Computed values

r2SCAN+rVV10 predicts that the etch step (*O)Si(CH3)3 + H2O(g) → *OH + Si(CH3)3(OH)(g) (H2O breaking the last Si-O back bond) on SiO2(101) surface in the α-cristobalite phase with a silanol number of 4.9 OH/nm² (single silanols) (1.63 nm² supercell) has a vacuum-aligned HOMO level of the starting slab of -7.30 eV, a vacuum-referenced lowest unoccupied eigenvalue of the slab prior to the step of -1.37 eV and a difference in outward supercell dipole between the transition state and the starting surface (TS minus surface) of -0.09 e Å.
r2SCAN+rVV10 predicts that the etch step (*Si)GeHCl2 + HCl(g) → *SiH + GeHCl3(g) (HCl breaking the last Ge-Si back bond) on (111) surface of silicon with every outermost atom terminated by a single hydrogen atom (1.15 nm² supercell) (remark: its k-points omit Γ, so the gap may be too wide) has a vacuum-aligned HOMO level of the starting slab of -5.54 eV, a vacuum-referenced lowest unoccupied eigenvalue of the slab prior to the step of -4.11 eV and an E_HOMO of the reacted slab (E_vac = 0, any gas product removed) of -5.05 eV.